According to DD-RSH-CAM with spin-orbit coupling, ZnIn2Te4 [I-4] has a calculated excess of the least direct gap over the band gap by DD-RSH-CAM of 0.00 eV.

At the DD-RSH-CAM with spin-orbit coupling level, Sb2Se2S [Pnma] shows a calculated excess of the least direct gap over the band gap by DD-RSH-CAM of 0.09 eV.